Simulation summary

A substitutional manganese impurity at the gallium site paired with a substitutional phosphorus impurity at the nitrogen site in wurtzite GaN (space group P6₃mc, no. 186) (charge +1, spin 3/2, about Cs symmetry, nucleus: Ga with 4 N at 1.92 to 1.98 Å, 2.89 Å from the atom with the most spin, mean of 2 alike) was studied in r2SCAN on HSE06 geometries (remark: the isotropic part lacks core polarization; in a test radical the isotropic part was over 25% off the all-electron value), where its ⁶⁹Ga isotropic hyperfine coupling equals 16.0 MHz and its ⁶⁹Ga anisotropic hyperfine parameter b (A∥ = a + 2b) equals 1.18 MHz.
Within HSE06 hybrid DFT, Al on Ga's site next to Mg on Ga's site in β-Ga2O3 (space group C2/m) (charge +1, spin 1, on the Ga site with 6 O at a mean 2.00 Å and the Ga site with 6 O at a mean 2.00 Å, about C1 symmetry, nucleus: Ga with 4 O at 1.80 to 1.93 Å, 3.63 Å from the atom with the most spin) (remark: the isotropic part lacks core polarization) is found to have a ⁶⁹Ga isotropic hyperfine coupling of -37.6 MHz and a ⁶⁹Ga anisotropic hyperfine parameter b (A∥ = a + 2b) of 1.03 MHz.